Within HSEsol, tetragonal germania is found to have a median energy of optical transitions of 12.91 eV.

ordered ZrIn0.5Al0.25Ga0.25 (Cmmm) (1/1 SL) was studied in HSE, where its theoretical band-gap energy equals 0.0 eV.

Within HSE, Li2AgAuP4 (P1) (2 + 2 superlattice) is found to have a theoretical band-gap energy of 0.7 eV.

ZrMoMgC (P63mc) was studied in r²SCAN, where its ΔH_f equals -0.3 eV per atom.

ordered HfZrCSe0.5S0.5 (P3m1) (2/2 SL) was studied in GGA-PBEsol, where its theoretical band-gap energy equals 0.0 eV.

Within r²SCAN, Au4CuIn (Cmmm) is found to have a V/N of 17 Å³/atom.

Zr4C3S (Cmmm) was studied in r²SCAN, where its ΔH_f equals -1.2 eV per atom.

MgHfZr (P2/m) (1/1 SL) was studied in GGA-PBEsol, where its V/N equals 22 Å³/atom.

Within N12, InBiTeSe (R3m) (1/1 SL) is found to have a ΔH_f of -0.3 eV per atom.

HfRh2P2 (P-3m1) was studied in PBEsol+DMFT, where its highest long-lived on-site d-electron moment in the paramagnetic (PM) phase equals 0.044 μB, its largest instantaneous d-shell magnetic moment equals 1.195 μB and its ratio of the quasiparticle effective mass to the band mass equals 1.056.

Within r²SCAN, ordered Rb0.5K0.5CuC2 (P-4m2) (1/1 SL) is found to have a V/N of 24 Å³/atom.

Ca2Pt2Zn (Immm) was studied in r²SCAN, where its a equals 4.219 Å, its b equals 5.688 Å, its lattice constant c equals 8.689 Å, its density equals 8.531 g cm⁻³, its average nearest-neighbor distance equals 2.749 Å and its average distance from Zn to its 4 nearest neighbors equals 2.573 Å.

Sc2AlGaN4 (Pm) (1 + 1 superlattice) was studied in GGA-PBEsol, where its ΔH_f equals -1.4 eV per atom.

HfCu (P4/nmm) was studied in MN12-SX, where its theoretical band-gap energy equals 0.0 eV.

Within PET-OMAD-S+D3(BJ) (machine-learned potential), chalcopyrite silver thiogallate is found to have a ΔH_f of -0.6 eV per atom. Experimentally, AgGaS2 (I-42d) has a formation enthalpy of -302.8 kJ/mol (298 K, EMF).

ordered K0.5Na0.5NbO3 (P4mm) (1/1 SL) was studied in GGA-PBEsol, where its V/N equals 13 Å³/atom.

FeCoRuGe (F-43m) (1/1 SL) was studied in r²SCAN, where its polycrystalline longitudinal elastic wave velocity v_l equals 5.917 km/s, its polycrystalline transverse sound velocity equals 2.961 km/s and its θ_D from the mean sound velocity equals 425.9 K.

Within LAK, Co2HfSiGe (I4mm) (1/1 SL) is found to have a DOS near E_F (about ±0.4 eV) of 0.461 states/eV per atom.

TaCoNiAl (F-43m) (1/1 SL) was studied in PBEsol+SOC, where its DOS near E_F (about ±0.4 eV) equals 0.877 states/eV per atom.

ordered AgZn0.5Cd0.5In0.5Ga0.5 (Pm) (1/1 SL) was studied in HSE, where its DOS near E_F (about ±0.4 eV) equals 0.246 states/eV per atom.

W2BC2 (Imm2) was studied in r²SCAN, where its ΔH_f equals 0.5 eV per atom.

TaMoIrRh (Pmmm) was studied in GGA-PBEsol, where its V/N equals 15 Å³/atom.

Within PET-MAD-S 1.6 (machine-learned potential), LiAu2 (Fd-3m) is found to have a ΔH_f of -0.3 eV per atom.

beta-Cr2N (P-31m) was studied in HSE, where its ΔH_f equals 0.4 eV per atom. Experiment gives Cr2N (P-31m) a formation enthalpy of -30.8 kcal/mol, or -0.445 eV/atom (298.15 K, combustion calorimetry).